First-principles data

compound, space group, system, theory, result
RuIrNi4Al2C, P4mm, 1 + 1 superlattice, GGA-PBEsol, reflectance at 589 nm 56.58 %; refractive index at 589 nm 2.736; extinction coefficient at 589 nm 3.354; refractive index at 193 nm 2.137; extinction coefficient at 193 nm 1.921
sodium niobate, P4mm, -, r2SCAN+rVV10, reflectance at 589 nm 16.41 %; refractive index at 589 nm 2.362; extinction coefficient at 589 nm 0.000; refractive index at 193 nm 1.120; extinction coefficient at 193 nm 1.483
Nb2Pd, I4/mcm, -, GGA-PBEsol, reflectance at 589 nm 64.55 %; refractive index at 589 nm 3.273; refractive index at 193 nm 1.156; extinction coefficient at 193 nm 2.217
D019 Ni3Sn, -, -, LDA, reflectance at 589 nm 60.02 %; refractive index at 589 nm 2.263; extinction coefficient at 589 nm 3.463; refractive index at 193 nm 1.700; extinction coefficient at 193 nm 2.006
Ir2SnGe, P-6m2, 1 + 1 superlattice, GGA-PBEsol, reflectance at 589 nm 62.20 %; refractive index at 589 nm 2.023; extinction coefficient at 589 nm 3.502; refractive index at 193 nm 1.707; extinction coefficient at 193 nm 2.652
TaMnO2F4, P4/mmm, 1 + 1 superlattice, r²SCAN, reflectance at 589 nm 5.883 %; refractive index at 589 nm 1.546; refractive index at 193 nm 1.161; extinction coefficient at 193 nm 1.108
TiSeS, P-4m2, 2 + 2 superlattice, r²SCAN, reflectance at 589 nm 35.54 %; refractive index at 589 nm 2.473; extinction coefficient at 589 nm 1.812; refractive index at 193 nm 1.026; extinction coefficient at 193 nm 1.562
Sr2MnZnO2SeS, P3m1, 1 + 1 superlattice, N12-SX, reflectance at 589 nm 13.72 %; refractive index at 589 nm 2.177; extinction coefficient at 589 nm 0.000; refractive index at 193 nm 2.533; extinction coefficient at 193 nm 0.955
NiZn3, I4/mmm, -, r²SCAN, reflectance at 589 nm 53.99 %; refractive index at 589 nm 3.367; extinction coefficient at 589 nm 3.194; refractive index at 193 nm 0.714; extinction coefficient at 193 nm 2.063
IrPb2, Fm-3m, -, rSCAN, reflectance at 589 nm 68.20 %; refractive index at 589 nm 2.915; extinction coefficient at 589 nm 4.619; refractive index at 193 nm 1.348; extinction coefficient at 193 nm 2.193
NbMoRu2Co2, P-6m2, 1 + 1 superlattice, r2SCAN-L, reflectance at 589 nm 67.41 %; refractive index at 589 nm 4.921; extinction coefficient at 589 nm 5.034; refractive index at 193 nm 0.877; extinction coefficient at 193 nm 2.763
Ag3Au3Sn2, Pmn21, 2 + 2 superlattice, v2-sregTM, reflectance at 589 nm 75.16 %; refractive index at 589 nm 1.852; extinction coefficient at 589 nm 4.657; refractive index at 193 nm 1.119; extinction coefficient at 193 nm 1.655